{"compound": "CuAu-ordered GaAlAs2", "system": "Cr_Al, alloy with ordered site occupancies", "method": "DD-RSH-CAM", "distance between Cr and its nearest neighbor As in the +1 charge state [Å]": 2.46, "chromium displacement from the lattice site in the +1 charge state [Å]": 0.08, "distance between Cr and its nearest neighbor As in the 0 charge state [Å]": 2.48, "chromium displacement from the lattice site in the 0 charge state [Å]": 0.10, "distance between Cr and its nearest neighbor As in the -1 charge state [Å]": 2.51, "chromium displacement from the lattice site in the -1 charge state [Å]": 0.03}